First-principles data

compound, symmetry, theory, result
AuSe4S2Br2, P-1, r2SCAN+rVV10, average electron effective mass 3.60 mₑ
monoclinic In2ZrBr2Cl4, C2/m, r2SCAN + SOC, valence-band spin splitting 0.00 meV; k-linear spin-splitting coefficient of the valence band 0.00 eV Å; conduction-band spin splitting 0.00 meV; spin-splitting parameter α of the conduction band 0.00 eV Å
tetragonal Y4PSe3, I4/mmm, r2SCAN, volume-normalized absorption cross section of a small nanosphere in water (400–700 nm) 32 μm²/μm³; volume-normalized absorption cross section of a small nanosphere in water (700–1350 nm) 12 μm²/μm³
VRu5Ga4, P4/mmm, r2SCAN, enthalpy of formation -0.4 eV atom⁻¹